First-principles data

| compound | symmetry | theory | mean atomic volume [Å3/atom] |
|---|---|---|---|
| CsThTe2Br | P21/m | r²SCAN+rVV10 | 43 |
| MnLaO4 | I41/amd | r²SCAN+U | 15 |